crystal, system, functional, remark, result
Co substituting for Al at the coincidence interface of Al3Sc(111) with Ta-terminated WC-type TaN(0001), "substituting for Al 1.1 Å from the interface plane, one solute atom per 0.87 nm², matched at 1:4 surface cells, rotated by 0°, TaN strained by -1.6% and -1.6%", r²SCAN, "not checked against measurements; an idealized interface, with no sites tried inside the TaN", segregation energy from substitutional solution in the Al3Sc bulk (negative when the solute is bound) 0.62 eV
Cu substituting for Al at the coincidence interface of Al3Sc(111) with two sheets of graphene, "one solute atom per 0.87 nm², matched at 3:16 surface cells, rotated by 30°, graphene strained by 1.8% and 1.8%", RPBE+D4, "not checked against measurements; an idealized interface, with no sites tried inside the graphene", energy change on moving the solute from a substitutional site in bulk Al3Sc to the most stable segregation site 0.45 eV
manganese substituted for scandium at the coincidence-site-lattice (CSL) interface of Al3Sc(111) and Ti(0001), "areal solute density 1/0.87 nm⁻², commensurate 1:4 surface cells, θ = 0°, ε(Ti) = -1.6%, -1.6%", r²SCAN, "not checked against measurements; an idealized interface, with no sites tried inside the Ti", energy change on moving the solute from a substitutional site in bulk Al3Sc to the most stable segregation site -0.91 eV
P substituting for Al at the coincidence interface of Al3Sc(111) with Si-terminated 3C-SiC(111), "substituting on the most compressed Al site, one solute atom per 1.16 nm², matched at 4:13 surface cells, rotated by 13.9°, SiC strained by 4.1% and 4.1%", r²SCAN, "not checked against measurements; an idealized interface, with no sites tried inside the SiC", segregation energy from substitutional solution in the Al3Sc bulk (negative when the solute is bound) -0.65 eV
Mg substituting for Al at the Σ5 (310)[001] symmetric tilt grain boundary in L12 Al3Sc, "substituting for Al 2.5 Å from the boundary plane, one solute atom per 1.06 nm²", r²SCAN, not checked against measurements, segregation energy from substitutional solution in the Al3Sc bulk (negative when the solute is bound) -0.09 eV